At the DFT-PBEsol level, Pt-site Ga in Fe$_{4}$Pt (I4/m, tetragonal) (1 of 5 replaced) shows a density of states within about 0.4 eV of the Fermi level of 0.824 states/eV per atom, a spin polarisation near the Fermi level of -23.58 %, a net spin moment of the cell of 52.79 μB and a largest spin moment on one atom of 2.651 μB.
According to r2SCAN+SOC, Ca2Pt3CuAs4 (P-4m2) has a density of states within about 0.4 eV of the Fermi level of 0.339 states/eV per atom.
At the optB88-vdW level, Ti5O (C2/c) shows a density of states within about 0.4 eV of the Fermi level of 0.917 states/eV per atom.
At the hybrid DFT (HSE06) level, a neutral Pd vacancy defect (site 1 of 3) in Sc$_{6}$Pd$_{5}$In (C2/m, monoclinic) (24-atom supercell) shows a density of states within about 0.4 eV of the Fermi level of 0.525 states/eV per atom.
According to WC, Ca$_{2}$ZnNAs (P4/mmm, tetragonal) has a density of states within about 0.4 eV of the Fermi level of 0.107 states/eV per atom.
At the MS-PBEl level, a neutral Se vacancy defect (site 2 of 4) in a sheet of Hf$_{2}$TiSe$_{4}$Te$_{2}$ (27-atom supercell) shows a density of states within about 0.4 eV of the Fermi level of 0.474 states/eV per atom.
According to optB88-vdW, Sr$_{2}$RuNbO$_{6}$ (Fm$\bar{3}$m, cubic) has a density of states within about 0.4 eV of the Fermi level of 0.374 states/eV per atom, a spin polarisation near the Fermi level of -31.31 % and a largest spin moment on one atom of 0.613 μB.
According to HISS, Y-site Ti in MgY$_{2}$Sn$_{9}$ (P4/mmm, tetragonal) (1 of 4 replaced) has a density of states within about 0.4 eV of the Fermi level of 0.409 states/eV per atom.